Calculated properties

* zinc-blende InP in F-43m, (110) surface, 8.4 Å film: PBE electron affinity χ 4.02 eV; vs experiment: electron affinity = 4.38 eV (single crystal, (110) face, photoelectric threshold minus gap)
* Cd3SeS2 in Cmc21, (110) surface, 18.8 Å film: PET-OMat-S (machine-learned potential) surface energy σ 0.27 J m⁻²